[HSE06 on r2SCAN geometries] amorphous Ga-Zn oxide (Ga:Zn = 1:5), O atom (bonded to 2 Ga and 2 Zn; to 2 Ga and 1 Zn without the defect; 3.94 Å from the defect) at an O vacancy with one H 2.8 Å away (charge -1; as H on metal; the missing O was bonded to 1 Ga and 2 Zn; the metals nearest to the vacant site are Zn at 1.5 Å, Ga at 1.6 Å, Zn at 1.9 Å, Zn at 3.2 Å and Zn at 3.5 Å) (remark: such values missed their lab check; a learned potential made the glass; metals trap two of the electrons, and in HSE06 such forms are almost never as stable as charge +1): ¹⁷O quadrupolar coupling constant C_Q = 3.27 MHz
[a mean-field microkinetic model on optB88-vdW//rev-vdW-DF2 (worse than guessing on published processes)] MoSi₂ thermal ALD using MoOCl₄ as the first precursor and SiH₃N(CH₃)₂ as the second, on the Mo/Si-terminated tetragonal MoSi₂(110) substrate, doses: 10 Pa for 2 s then 100 Pa for 10 s, with 5 s purges (remark: this model missed its lab check; some by-products' volatility is assumed; no growth of MoSi2, with solid SiO2 favoured; that may be false, as this functional puts deposition too far uphill): net Mo loading per cycle at T = 100 °C = 0.00 atoms/nm², net Si loading per cycle at T = 100 °C = 0.00 atoms/nm², net Mo loading per cycle at T = 200 °C = 0.00 atoms/nm², net Si loading per cycle at T = 200 °C = 0.00 atoms/nm², net Mo loading per cycle at T = 300 °C = 0.00 atoms/nm², net Si loading per cycle at T = 300 °C = 0.00 atoms/nm²